Calculated properties

| Crystal | Space group | System | Theory | Remark | Result | measured |
|---|---|---|---|---|---|---|
| V3FeSi4 | R3, no. 146 | constrained to the Mn3FeSi4 lattice | LDA | - | DOS near EF (about ±0.2 eV) 0.583 states/eV per atom | - |
| Al2MnNi | P4/mmm, no. 123 | -4.5% (100) biaxial strain, out-of-plane dimension fixed | PBE | - | DOS near EF (about ±0.2 eV) 0.431 states/eV per atom; average vF 4.514 10⁵ m/s; spin polarization around the Fermi energy -27.02 %; largest on-site spin moment 1.972 μB; elastic strain energy 60.07 meV/atom; mean in-plane stress σ∥ (positive = tensile) -18.63 GPa | - |
| nickel (Ni) | Fm-3m, no. 225 | - | r2SCAN | - | DOS near EF (about ±0.2 eV) 1.387 states/eV per atom; average vF 3.310 10⁵ m/s; spin polarization around the Fermi energy -79.74 %; largest on-site spin moment 0.745 μB | ordered moment = 0.6 μB (fcc, for Ni, 0 K, neutron diffraction) |
| corundum divanadium trioxide | R-3c, no. 167 | [0001]–[1-100] shear strain: +1.5% | PBEsol | doubtful | DOS near EF (about ±0.2 eV) 0.308 states/eV per atom; spin polarization around the Fermi energy 19.59 % | - |
| Na6ZnSn2 | C2/m | - | PBE | - | DOS near EF (about ±0.2 eV) 0.115 states/eV per atom | - |
| VWC2 | R-3m | - | PBE | - | DOS near EF (about ±0.2 eV) 0.520 states/eV per atom; average vF 5.680 10⁵ m/s | - |
| ordered Hf0.5Ti0.5N | P-6m2, no. 187 | under uniaxial strain of +2% in the [1-100] direction, other dimensions fixed | PBEsol | - | DOS near EF (about ±0.2 eV) 0.264 states/eV per atom; elastic strain energy 6.441 meV/atom; uniaxial tensile stress (negative in compression) 10.28 GPa | - |
| LiRh2As | Fm-3m | at 3 GPa | PBEsol | - | DOS near EF (about ±0.2 eV) 0.533 states/eV per atom; average vF 2.969 10⁵ m/s | - |
| Cs2CuBiBr6 | P4/mmm | - | PBE | doubtful | DOS near EF (about ±0.2 eV) 0.204 states/eV per atom | - |
| Ag3Cu3AlSn | Pm, no. 6 | (001) in-plane biaxial strain of +3.6% | PBE+D3(BJ) | - | DOS near EF (about ±0.2 eV) 0.291 states/eV per atom | - |
| NaSn2As2 | R-3m, no. 166 | at 1 GPa | PBE | - | DOS near EF (about ±0.2 eV) 0.334 states/eV per atom | - |
| TiLaO3 | R-3, no. 148 | - | PBEsol | - | DOS near EF (about ±0.2 eV) 0.501 states/eV per atom; spin polarization around the Fermi energy 95.36 %; largest on-site spin moment 0.730 μB | TiLaO3 (Pnma): ordered moment = 0.45 μB (for Ti, 10 K, G-type antiferromagnet, powder neutron diffraction) |
| Cu2ZrP2 | P-3m1 | - | SCAN | - | DOS near EF (about ±0.2 eV) 0.118 states/eV per atom | - |
| In2CO | R-3m, no. 166 | -2.4% axial strain in the [0001] direction | PW91 | - | DOS near EF (about ±0.2 eV) 0.188 states/eV per atom; average vF 4.732 10⁵ m/s | - |
| CoPdCu | P3m1, no. 156 | - | PW91 | - | DOS near EF (about ±0.2 eV) 1.048 states/eV per atom; average vF 3.116 10⁵ m/s; spin polarization around the Fermi energy -66.17 %; largest on-site spin moment 1.809 μB | - |
| Al4N3Sb | P3m1, no. 156 | at 2 GPa | LDA | - | DOS near EF (about ±0.2 eV) 0.164 states/eV per atom | - |
| beta-nickel monoaluminide | - | at 8 GPa | PBE | - | DOS near EF (about ±0.2 eV) 0.394 states/eV per atom; average vF 7.575 10⁵ m/s | - |
| Zr2Ti2NbN5 | Immm, no. 71 | - | r2SCAN | - | DOS near EF (about ±0.2 eV) 0.404 states/eV per atom | - |
| NbN | Fm-3m | - | r²SCAN+SOC | - | DOS near EF (about ±0.2 eV) 0.447 states/eV per atom; average vF 8.595 10⁵ m/s | - |
| Co2PtNi | C2/m, no. 12 | (001) in-plane biaxial strain of +3.6% | PBE | - | DOS near EF (about ±0.2 eV) 1.165 states/eV per atom; average vF 2.952 10⁵ m/s; spin polarization around the Fermi energy -67.36 %; largest on-site spin moment 1.869 μB | - |
| NaNdZr2O6 | Fm-3m, no. 225 | at 15 GPa | PBE | - | DOS near EF (about ±0.2 eV) 0.818 states/eV per atom; spin polarization around the Fermi energy 92.92 %; largest on-site spin moment 2.944 μB | - |
| Mg3Ir | P6_3/mmc, no. 194 | +4.5% (0001) biaxial strain, out-of-plane dimension fixed | r2SCAN | - | DOS near EF (about ±0.2 eV) 0.357 states/eV per atom | - |
| tantalum(III) nitride (TaN) | Fm-3m, no. 225 | constrained to the ZrN lattice | PBE+SOC | - | DOS near EF (about ±0.2 eV) 0.475 states/eV per atom | - |
| Co2Cu3Al3 | P-6m2, no. 187 | constrained to the Rh2Cu3Al3 lattice | PBEsol | - | DOS near EF (about ±0.2 eV) 0.737 states/eV per atom; spin polarization around the Fermi energy -15.71 %; largest on-site spin moment 0.689 μB | - |
| aluminum monophosphide (AlP) | Fm-3m, no. 225 | constrained to the AlAs lattice | optB88-vdW | - | DOS near EF (about ±0.2 eV) 0.445 states/eV per atom; average vF 5.918 10⁵ m/s | - |
| Cu2SeI2 | Pmmm, no. 47 | constrained to the Cu2SeBr2 lattice | r²SCAN+D3(BJ) | - | DOS near EF (about ±0.2 eV) 0.829 states/eV per atom | - |
| TaCrP8 | C2, no. 5 | (001) in-plane biaxial strain of +1% | PBEsol | - | DOS near EF (about ±0.2 eV) 0.259 states/eV per atom; elastic strain energy 3.475 meV/atom; mean in-plane stress σ∥ (positive = tensile) 3.541 GPa | - |
| Pd6AlBi | P4/mmm | -0.5% uniaxial strain along [001] | r2SCAN | doubtful | DOS near EF (about ±0.2 eV) 0.270 states/eV per atom | - |
| C54-titanium disilicide | - | -2.4% axial strain in the [100] direction | PBE | - | DOS near EF (about ±0.2 eV) 0.359 states/eV per atom | - |
| L12 TiPd3 | - | constrained to the TiZn3 lattice | PBEsol+SOC | doubtful | DOS near EF (about ±0.2 eV) 0.350 states/eV per atom; average vF 2.379 10⁵ m/s | - |
| BaGa2B2 | I4/mmm | - | PBE | - | DOS near EF (about ±0.2 eV) 0.458 states/eV per atom; unscreened plasma energy averaged over polarisation directions 4.415 eV; in-plane Drude plasma frequency 4.847 eV; ħω_p,c 3.388 eV; direction-averaged ρλ 15.39 10⁻¹⁶ Ω m²; basal-plane resistivity scaling figure of merit (ρ0λ) 12.96 10⁻¹⁶ Ω m² | - |
| VMoSi2 | Pmmm | - | AM05 | - | DOS near EF (about ±0.2 eV) 0.686 states/eV per atom; average vF 4.913 10⁵ m/s | - |